We ran r²SCAN+U on Ag₂NiPdO₄ in P2/m and found that its avg. on-site spring constant k of Ag is 136 N/m, its avg. on-site spring constant k of Ni is 218 N/m, its avg. on-site spring constant k of Pd is 582 N/m and its avg. on-site spring constant k of O is 223 N/m.
We ran r²SCAN on Ba₇Zr(BO₃)₆ in R3̄ and found that its avg. on-site spring constant k of Ba is 101 N/m, its avg. on-site spring constant k of Zr is 375 N/m, its avg. on-site spring constant k of B is 595 N/m and its avg. on-site spring constant k of O is 281 N/m.
When Ba5Zn2(BO3)4F2 in C2/c is calculated with r²SCAN, the avg. on-site spring constant k of Ba is 101 N/m, the avg. on-site spring constant k of Zn is 204 N/m, the avg. on-site spring constant k of B is 609 N/m, the avg. on-site spring constant k of O is 294 N/m and the avg. on-site spring constant k of F is 64 N/m.
When HgSnSe in P3m1 is calculated with r²SCAN+rVV10, the avg. on-site spring constant k of Hg is 33 N/m, the avg. on-site spring constant k of Sn is 59 N/m and the avg. on-site spring constant k of Se is 48 N/m.
When kutnohorite CaMn(CO₃)₂ is calculated with r²SCAN+U, the avg. on-site spring constant k of Ca is 126 N/m, the avg. on-site spring constant k of Mn is 135 N/m, the avg. on-site spring constant k of C is 895 N/m and the avg. on-site spring constant k of O is 390 N/m.
We ran r²SCAN+rVV10 on Ag2MnAlSe4 in I-4 and found that its avg. on-site spring constant k of Ag is 58 N/m, its avg. on-site spring constant k of Mn is 120 N/m, its avg. on-site spring constant k of Al is 155 N/m and its avg. on-site spring constant k of Se is 120 N/m.
When Ba(OH)I·4H₂O in P1̄ is calculated with r²SCAN+rVV10, the avg. on-site spring constant k of Ba is 106 N/m, the avg. on-site spring constant k of O is 478 N/m, the avg. on-site spring constant k of H is 246 N/m and the avg. on-site spring constant k of I is 33 N/m.
When Bi₂OSe₂ in P4/nmm is calculated with r²SCAN+rVV10, the avg. on-site spring constant k of Bi is 106 N/m, the avg. on-site spring constant k of O is 106 N/m and the avg. on-site spring constant k of Se is 76 N/m.
When HfBeSi in P6₃/mmc is calculated with r²SCAN, the avg. on-site spring constant k of Hf is 201 N/m, the avg. on-site spring constant k of Be is 178 N/m and the avg. on-site spring constant k of Si is 239 N/m.
When C₆ON₂S₄F in Cmc2₁ is calculated with r²SCAN+rVV10, the avg. on-site spring constant k of C is 677 N/m, the avg. on-site spring constant k of O is 390 N/m, the avg. on-site spring constant k of N is 440 N/m, the avg. on-site spring constant k of S is 254 N/m and the avg. on-site spring constant k of F is 244 N/m.
When SrLaMgRuO₆ in Pc is calculated with r²SCAN, the avg. on-site spring constant k of Sr is 118 N/m, the avg. on-site spring constant k of La is 155 N/m, the avg. on-site spring constant k of Mg is 175 N/m, the avg. on-site spring constant k of Ru is 591 N/m and the avg. on-site spring constant k of O is 184 N/m.
When SrCaZnP₂ in Cmc2₁ is calculated with r²SCAN, the avg. on-site spring constant k of Sr is 73 N/m, the avg. on-site spring constant k of Ca is 99 N/m, the avg. on-site spring constant k of Zn is 81 N/m and the avg. on-site spring constant k of P is 110 N/m.